{"compound": "stannite Cu2ZnGeS4", "space_group": "I-42m", "system": "Cr substituting for Ge, 1 in 5", "method": "SOGGA11", "total spin moment per cell [μB]": 1.999, "maximum spin magnetic moment on a single atom [μB]": 2.069}
{"compound": "MoTlOI4", "space_group": "P1", "system": "neutral iodine vacancy (site 2 of 2), 28-atom supercell", "method": "N12", "remark": "not the ground state; doubtful: the moment doesn't fit the electron count, so bands are partly filled on this k-mesh", "total spin moment per cell [μB]": 4.5, "maximum spin magnetic moment on a single atom [μB]": 1.147}
{"compound": "ScFe2SnO6", "space_group": "R3", "system": "antimony dopant on a tin site, 1 in every 4 substituted", "method": "HSE03", "remark": "doubtful: the cells may be in different spin or electronic states, so their differences needn't come from the stated change", "total spin moment per cell [μB]": 3}
{"compound": "beta-Si3N4", "space_group": "P63/m", "system": "neutral N vacancy (site 1 of 2), 28-atom cell", "method": "GGA-PBEsol", "total spin moment per cell [μB]": 1, "maximum spin magnetic moment on a single atom [μB]": 0.049}
{"compound": "Ag2HgSnS3Se", "space_group": "Cm", "system": "phosphorus dopant on a sulfur site (site 1 of 2), 1 in every 12 substituted", "method": "r2SCAN meta-GGA", "total spin moment per cell [μB]": 1, "maximum spin magnetic moment on a single atom [μB]": 0.290}
{"compound": "wurtzite MgSe", "space_group": "P63mc", "system": "neutral Mg vacancy, 36-atom cell", "method": "GGA-PBEsol", "total spin moment per cell [μB]": 2, "maximum spin magnetic moment on a single atom [μB]": 0.248}
{"compound": "Mn4SnO8", "space_group": "C2/m", "system": "neutral Mn vacancy (4-fold site), 26-atom cell", "method": "PBEsol+U", "remark": "not the ground state", "total spin moment per cell [μB]": 25, "maximum spin magnetic moment on a single atom [μB]": 4.152}
{"compound": "RhPCl2", "system": "silicon dopant on a phosphorus site in a sheet, 1 in every 9 substituted", "method": "GGA-PBEsol", "total spin moment per cell [μB]": 1, "maximum spin magnetic moment on a single atom [μB]": 0.175}
{"compound": "AgAlO2", "space_group": "P6_3/mmc", "system": "molybdenum dopant on a silver site, 1 in every 8 substituted", "method": "r2SCAN meta-GGA", "total spin moment per cell [μB]": 5}
{"compound": "VSe", "space_group": "Cmcm", "system": "iron dopant on a vanadium site, 1 in every 16 substituted", "method": "GGA-PBEsol", "total spin moment per cell [μB]": 0.939, "maximum spin magnetic moment on a single atom [μB]": 2.808}
{"compound": "CuCNS", "space_group": "P63mc", "system": "Zn substituting for C, 1 in 8", "method": "GGA-PBEsol", "remark": "doubtful: the moment doesn't fit the electron count, so bands are partly filled on this k-mesh", "total spin moment per cell [μB]": 1.808, "maximum spin magnetic moment on a single atom [μB]": 0.884}
{"compound": "NbOBr3", "space_group": "P-421m", "system": "neutral Br vacancy (1-fold site), 40-atom cell", "method": "vdW-DF-C09", "total spin moment per cell [μB]": 1, "maximum spin magnetic moment on a single atom [μB]": 0.405}
{"compound": "diamond-cubic Ge", "space_group": "Fd-3m", "system": "V substituting for Ge, 1 in 54", "method": "DFT-LDA", "remark": "doubtful: the moment doesn't fit the electron count, so bands are partly filled on this k-mesh", "total spin moment per cell [μB]": 1.578, "maximum spin magnetic moment on a single atom [μB]": 1.464}
{"compound": "Na2CdSnBr6", "space_group": "R3", "system": "neutral bromine vacancy (site 2 of 2), 30-atom supercell", "method": "DFT-LDA", "remark": "doubtful: the moment doesn't fit the electron count, so bands are partly filled on this k-mesh", "total spin moment per cell [μB]": 0.532, "maximum spin magnetic moment on a single atom [μB]": 0.301}
{"compound": "Cs2TlCl5", "space_group": "I4mm", "system": "neutral Cl vacancy (1-fold site), 32-atom cell", "method": "BEEF-vdW", "total spin moment per cell [μB]": 0.999, "maximum spin magnetic moment on a single atom [μB]": 0.251}
{"compound": "Sc4AlN5", "space_group": "I4/m", "system": "neutral nitrogen vacancy (next to 2 Al and 4 Sc), 30-atom supercell", "method": "r2SCAN meta-GGA", "remark": "doubtful", "total spin moment per cell [μB]": 0.320, "maximum spin magnetic moment on a single atom [μB]": 0.021}